When the reaction O-H* + MoCl5 → O-MoCl4* + HCl at a full inhibitor layer of butyl(dimethylamino)dimethylsilane (bound by SiMe2(nBu)(NMe2) + H* → SiC6H15* + C2H7N; 2.7 per nm²) on amorphous Al2O3 with 7.2 OH per nm² (1.11 nm² cell) is calculated with HSE06-D3(BJ)//r2SCAN+rVV10 (remark: not checked against measurements; one patch of a glass that a learned potential made; the slab has a lower form), the ΔE, separated reactants → separated products is 1.45 eV.

We ran RPBE//r2SCAN+rVV10 on the reaction H* + H* → H2(g) (recombinative desorption) at neighbouring atoms of two dimers in one row (Si-H and Si-H) on otherwise clean pseudomorphic Si0.5Ge0.5(001)-2×1 on Si (−2.0% in-plane strain) (2.36 nm² cell) (remark: not checked against measurements; one random arrangement of the alloy) and found that its ΔE_rxn (separated products) is 1.31 eV and its reaction energy with products still adsorbed is 1.45 eV.

When the reaction Al(N(CH3)2)(dmap)* → Al(N(CH3)2)* + dmap* on Al/Ni-terminated NiAl(110) (dmap: 1-dimethylamino-2-propoxide) is calculated with RPBE//rev-vdW-DF2 (remark: this method puts whole depositions too far uphill), the ΔE_r (each adsorbed species calculated separately) is 0.95 eV.

When the reaction MoCl5 → MoCl4* + Cl* at a full inhibitor layer of (dimethylamino)trimethylsilane (bound by SiMe3(NMe2) + H* → SiC3H9* + C2H7N; 2.7 per nm²), less one molecule per cell, on a-WO3 surface (4.1 OH nm⁻²) representing the native oxide of tungsten (1.46 nm² cell) is calculated with rev-vdW-DF2//r2SCAN+rVV10 (remark: not checked against measurements; one patch of a glass that a learned potential made), the E(adsorbed products) − E(separated reactants) is -0.75 eV.

When the reaction Ru(dmbd)(CO)3 → Ru(CO)3* + dmbd* (Ru(dmbd)(CO)3 = tricarbonyl(2,3-dimethylbutadiene)ruthenium) at a full inhibitor layer of trimethoxy(propyl)silane (bound by Si(nPr)(OMe)3 → SiC5H13O2* + CH3O*; 1.7 per nm²), less one molecule per cell, on clean TiN(100) (1.78 nm² cell) is calculated with r2SCAN+rVV10 (remark: not checked against measurements; its electronic state is in doubt), the E(adsorbed products) − E(separated reactants) is -2.02 eV.

We ran RPBE//rev-vdW-DF2 on the reaction RhF4* → RhF3* + F* on Si-terminated MnP-type RhSi(011) (axes b < a < c) (remark: this method puts whole depositions too far uphill) and found that its ΔE_r (each adsorbed species calculated separately) is -1.53 eV.

We ran r2SCAN+rVV10//rev-vdW-DF2 on the reaction NH2NH* → NH2N* + H* on Ru(10-15) (remark: not checked against measurements) and found that its ΔE_r (each adsorbed species calculated separately) is -0.21 eV.

We ran r2SCAN+rVV10//rev-vdW-DF2 on the reaction Mo(N(CH3)2)2(NH2)* → Mo(N(CH3)2)2* + NH2* on Mo/N-terminated β-Mo2N(001) (remark: this method puts whole depositions too far uphill) and found that its ΔE_r (each adsorbed species calculated separately) is -0.20 eV.